DFT results

α-cristobalite SiO2(101) surface with 4.9 single silanol groups/nm², reaction Y-O-H* + InMe3 → Y-O-InMe2* + CH4 (next cycle's ligand exchange; following O-H* + YCp3 → O-Y(C5H5)2* + CpH and then O-Y(C5H5)2* + H2O → O-Y(C5H5)(OH)* + CpH and then O-Y(C5H5)(OH)* + H2O → O-Y(OH)2* + CpH; the grafted Y is bonded to three O and one OH of the surface), in-plane supercell area of 1.63 nm² by rev-vdW-DF2//r²SCAN+rVV10 (remark: r2SCAN+rVV10 missed its lab check on barriers; a surface group had already gained or lost an atom, unlike in the equation; the reference surface relaxed to a lower form; the starting fragment isn't quite the equation's) => activation energy from the adsorbed state 1.14 eV, ETS relative to the separated reactants 0.06 eV, reverse barrier from the adsorbed products 1.15 eV